Simulation summary

mBEEF gives the (10-10) surface plane of La3IrSn3Ge2 (lanthanum iridium tin germanide) (space group P-62m) (6.6 Å slab) (remark: doubtful: it includes the strain energy of another functional's geometry) a surface energy σ of 0.6 J/m^2.

SevenNet-l3i5 (machine-learned potential) predicts that the (001) surface plane of Ti-Ag-In compound TiAgIn (space group C2/m) (9.6 Å slab) (remark: doubtful: a label or description may not fit the structure that was computed) has a surface energy σ of 0.8 J/m^2.

r2SCAN predicts that the (11-20) surface of Ru2Co3Ni2 (space group R3m) (6.4 Å film) has a surface energy σ of 2.4 J/m^2.

BEEF-vdW predicts that the (100) surface plane of Sr-Ag-Zn compound SrAg2Zn2 (space group P4/nmm) (6.7 Å slab) (remark: doubtful: it includes the strain energy of another functional's geometry) has a surface energy σ of 0.7 J/m^2.